Simulation summary

According to r2SCAN+rVV10, rhombohedral BaY2Be2As4 [R-3m] has a crystal density of 5.13 g cm⁻³, a ΔE vs. competing phases of 165 meV/atom and a cohesive energy of 4.53 eV/atom.
According to r2SCAN, with independent particles, hexagonal SrAuSb [P63/mmc] has an optical constant k of the film at 365 nm of 2.07 and a film refractive index at 365 nm of 2.23.
According to r2SCANh, of the electrons alone, at long wavelengths, Zn3ZrTi2N6 [Cmc21] has a refractive index anisotropy (Δn) of 0.395 and a n of 2.902.
At the r2SCAN+U level, triclinic FeWO3N [P-1] shows a bulk modulus B0 of 198 GPa.
At the r2SCAN meta-GGA level, fluorite-type PtAl2 (111) shows a surface energy γ of 1.29 J/m2.
According to r2SCAN+rVV10, orthorhombic BeCdAs4 (131) [F222] (remark: may be polar) has a surface energy γ of 0.70 J/m2.
According to r2SCAN+rVV10, orthorhombic TlSbTeO6 [Imma] has a volume per atom of 14.5 Å³ per atom.
According to r2SCAN meta-GGA, cubic Mg3ZnS4 (110) [P-43m] has a surface energy γ of 0.64 J/m2.
At the r2SCAN meta-GGA level, cubic BAs (311) [F-43m] (remark: may be polar) shows a surface energy γ of 1.94 J/m2.
At the r2SCAN+D4 with the gap of G0W0 from r2SCAN, with independent particles level, orthorhombic La2HPO2 [Cmcm] (gap: G0W0, wavelength: 193, period: 100, width: 30, height: 150) shows a film refractive index at 193 nm of 2.38 and an optical constant k of the film at 193 nm of 0.85.
At the Boltzmann equation in r2SCAN level, hexagonal BaCd2Sb2 [P63/mmc] (remark: without scattering by electrons; metallic, and in good metals electrons carry most of the heat; the lattice part leaves out scattering by electrons, so may be too high) shows a ratio of maximum to minimum directional lattice thermal conductivity at 300 K from the Boltzmann transport equation with the r2SCAN functional of 1.39, a minimum over directions of the lattice thermal conductivity κl at 300 K from r2SCAN Boltzmann transport of 1.62 W/m·K and an isotropic average of the lattice thermal conductivity at 300 K at the r2SCAN level of 2.04 W/m·K.
According to r2SCAN meta-GGA, C14 Laves phase ZrRu2 (10-11) has a work function Φ of 3.70 eV.